DFT results

At the PBE level, ordered MgTe$_{0.5}$S$_{0.5}$ [Cmmm] shows a magnetic moment of 0.00 μB per atom. At the r²SCAN level, the lanthanum ruthenium rhodium germanide La$_2$RuRhGe$_2$ [P$\bar{4}$m2] shows a ΔH$_f$ of -0.86 eV/atom.